First-principles data

monoclinic Li2MoO3(TeO3) [P21/c, no. 14] / DFT-r2SCAN / nearest neighbours (Mo–O): 1.74 Å / nearest neighbours (Te–O): 1.87 Å / nearest neighbours (Li–O): 1.93 Å